Simulation summary

1. Cu<sub>2</sub>NiZn in P4/mmm: r2SCAN meta-GGA ρ<sub>calc</sub> 9.06 g/cm3, signed distance to the hull of all other phases (positive above) 6 meV per atom, cohesive energy per atom 3.60 eV atom⁻¹, DOS at the Fermi level 0.25 per eV per atom
2. Ga<sub>2</sub>SiTe in I-42d: r2SCAN meta-GGA aa component of the lattice thermal conductivity tensor at 300 K (BTE with r2SCAN force constants) 12.26 W m⁻¹ K⁻¹, κ<sub>ph</sub>(300 K) parallel to b from the Peierls–Boltzmann equation at the r²SCAN level 12.26 W m⁻¹ K⁻¹, phonon thermal conductivity along the c axis at 300 K from r2SCAN Boltzmann transport calculations 10.92 W m⁻¹ K⁻¹, Λ at κ<sub>cum</sub>/κ<sub>L</sub> = 0.5 (r2SCAN phonon BTE, 300 K) 156.7 nm, lattice contribution to the thermal conductivity at 300 K (directional average, single isotope per element, r2SCAN + BTE) 12.20 W m⁻¹ K⁻¹, four-phonon scattering fraction for heat-carrying modes at 300 K from the Boltzmann transport equation with r2SCAN 9.4 %
3. AlAs: G0W0 from r²SCAN (with r²SCAN's spin-orbit coupling added) computed lowest direct energy gap at the G0W0 level including spin–orbit interaction 3.16 eV, lowest direct bandgap relative to the fundamental bandgap (one-shot GW with spin-orbit interaction) 0.81 eV
4. Cd<sub>2</sub>Cl<sub>2</sub>P in P2<sub>1</sub>/c: HSE06 hybrid DFT computed E<sub>g</sub> (direct) 2.43 eV
5. S<sub>2</sub>Te<sub>4</sub>Zr<sub>3</sub> in P3m1: r2SCAN meta-GGA total magnetic moment per atom 0.00 μ_B/atom
6. YCu6O8I in Fm-3m: r2SCAN meta-GGA (remark: the magnetic order is undecided) total magnetic moment per atom 0.25 μ_B/atom
7. CoGeNa<sub>2</sub>O<sub>4</sub> in Pmn2<sub>1</sub>: r²SCAN+U, with HSE06's ε∞ ε(0) 5.8
8. BPSi<sub>2</sub> in I-42d: r2SCAN meta-GGA aa component of the lattice thermal conductivity tensor at 300 K (BTE with r2SCAN force constants) 161.65 W m⁻¹ K⁻¹, κ<sub>ph</sub>(300 K) parallel to b from the Peierls–Boltzmann equation at the r²SCAN level 161.65 W m⁻¹ K⁻¹, phonon thermal conductivity along the c axis at 300 K from r2SCAN Boltzmann transport calculations 164.60 W m⁻¹ K⁻¹, Λ at κ<sub>cum</sub>/κ<sub>L</sub> = 0.5 (r2SCAN phonon BTE, 300 K) 461.5 nm, lattice contribution to the thermal conductivity at 300 K (directional average, single isotope per element, r2SCAN + BTE) 173.37 W m⁻¹ K⁻¹, four-phonon scattering fraction for heat-carrying modes at 300 K from the Boltzmann transport equation with r2SCAN 4.0 %
9. Ag<sub>2</sub>AlGaSe<sub>4</sub> in I-4: AMSET without the carriers' screening of phonons (r²SCAN's bands fitted to HSE06's, with spin-orbit coupling) relative contribution of polar optical phonons to electron scattering in the pure crystal at 600 K 94 %, AMSET peak σS² along the most favourable axis divided by σS² along the least favourable axis at equal n-type doping and 600 K 1.0, maximum n-type power factor along the best axis at 600 K (AMSET) 4.8 μW/(cm K²), electrical conductivity at an electron concentration of 10¹⁹ cm⁻³ and 600 K (AMSET) 174 S/cm, μ<sub>n</sub> from AMSET at 600 K and 10¹⁹ electrons/cm³ 109 cm²/(V s)
10. Al<sub>2</sub>GeN<sub>4</sub>Zn in Pmn2<sub>1</sub>: r²SCAN+rVV10 mean linear thermal expansion coefficient at 300 K within the full quasi-harmonic approximation (r2SCAN) 3.8 ppm/K, fraction of the positive contribution to thermal expansion canceled by modes with negative Grüneisen parameters at 300 K (r2SCAN) 0.00 %, r²SCAN coefficient of thermal expansion along the direction of lowest expansion at 300 K 3.2 ppm/K, r2SCAN linear thermal expansion coefficient (LTEC) along the direction of maximum expansion at 300 K 4.5 ppm/K, coefficient of linear thermal expansion α along the lowest-expansion axis (300 K, vdW-corrected r²SCAN) 3.2 ppm/K
11. BaO<sub>2</sub>Zn in P3<sub>1</sub>21: full matrix elements in PBEsol, on HSE06's bands full-matrix-element electron mobility 64 cm²/(V s), μ<sub>p</sub> (full-matrix-element calculation) 2 cm²/(V s)
12. NdNiPt2Si in P4mm, (110) surface, no spin: r2SCAN meta-GGA vacuum work function 3.91 eV
13. Li4MnGeO6 in C2: r²SCAN+U bulk modulus 126 GPa
14. monoclinic Li<sub>2</sub>O<sub>3</sub>Ti: HSE06 hybrid DFT formation energy -2.75 eV atom⁻¹ [experiment: formation enthalpy = -1670.7 kJ/mol (298.15 K)]
15. YCoAl2 in Cmcm: DFT (PBEsol) formation energy -0.55 eV atom⁻¹
16. half-Heusler BiPtY: r2SCAN meta-GGA bulk modulus 97 GPa